According to ωB97X-D3(BJ), the gas-phase oxygen transfer IrCp + N2O → IrOCp + N2 has an activation entropy ΔS‡ at 298 K and 1 bar (triplet pathway, relative to isolated reactants) of -160.9 J/(mol K) and a zero-point energy contribution to the activation enthalpy relative to the separated reactants on the triplet pathway of -3.5 kJ/mol.
According to ωB97X-D3(BJ), the silyl-transfer reaction HfI4 + SiH2Cl2 → Hf(SiHCl2)I3 + HI in the gas phase has an entropy of activation at 298 K and 1 bar (singlet pathway, from separated reactants) of -157.5 J/(mol K) and a vibrational zero-point component of Δ‡H on the singlet PES referenced to the separated reactants of -6.5 kJ/mol.